polar orthorhombic (Pca21) Hf0.5Zr0.5O2 with uncompensated vacancies on 3.12% of the O sites ((001) film at 0% biaxial strain, one quasi-random Hf16Zr16O62 cell) was studied in r²SCAN+rVV10, where its density equals 8.258 g/cm³ and its effective polar phonon frequency equals 315 cm-1.